DFT results

According to r²SCAN, SrS3 (P-421m) has an ordinary index of refraction n_o (E ⊥ c) of 2.433 and a n (E ∥ c) of 2.288.
According to r²SCAN, Cu2BeSiS4 (I-42m) has an ordinary index of refraction n_o (E ⊥ c) of 2.513 and a n (E ∥ c) of 2.668.
According to r2SCAN and r2SCAN+rVV10, GaTe (R3m) has an ordinary index of refraction n_o (E ⊥ c) of 3.052 and a n (E ∥ c) of 2.653.
At the r2SCAN and r2SCAN+rVV10 level, C6H15BrN3NaO3 (P31c) shows an ordinary index of refraction n_o (E ⊥ c) of 1.650 and a n (E ∥ c) of 1.618.
According to r²SCAN, wurtzite AlSb (P63mc) has an ordinary index of refraction n_o (E ⊥ c) of 3.139 and a n (E ∥ c) of 3.208. As measured, AlSb (F-43m) has a refractive index of 3.2 (optical region). As measured, AlSb (cubic, F-43m) has a refractive index of 3.2 (at 5000 nm).
At the r²SCAN level, Ca2CdAs2 (Cmc21) shows a refractive index for light polarized along the a axis of 3.037, a refractive index for polarisation parallel to the b-axis of 3.082 and a n (E ∥ c) of 2.990.
At the r2SCAN and r2SCAN+rVV10 level, (ClO2)GeF5 (C2221) shows a refractive index for light polarized along the a axis of 1.642, a refractive index for polarisation parallel to the b-axis of 1.476 and a n (E ∥ c) of 1.590.
According to r²SCAN, NaSm3SiS7 (P63) has an ordinary index of refraction n_o (E ⊥ c) of 2.504 and a n (E ∥ c) of 2.524.
At the r²SCAN level, K(NH3)2NH2 (C2221) shows a refractive index for light polarized along the a axis of 1.549, a refractive index for polarisation parallel to the b-axis of 1.652 and a n (E ∥ c) of 1.531.
According to r²SCAN, BaAg2SiTe3S (Cm) has a RI for light linearly polarised in the direction θ = 75° (from z), φ = 180° (from x) of 2.560, a RI for light linearly polarised in the direction θ = 15° (from z), φ = 0° (from x) of 2.817 and a refractive index for polarisation parallel to the b-axis of 2.853.
According to r²SCAN, Y2MgS4 (Cmc21) has a refractive index for light polarized along the a axis of 2.484, a refractive index for polarisation parallel to the b-axis of 2.409 and a n (E ∥ c) of 2.419.
According to r2SCAN and r2SCAN+rVV10, HfP2S6 (Fdd2) has a refractive index for light polarized along the a axis of 1.998, a refractive index for polarisation parallel to the b-axis of 2.167 and a n (E ∥ c) of 2.380.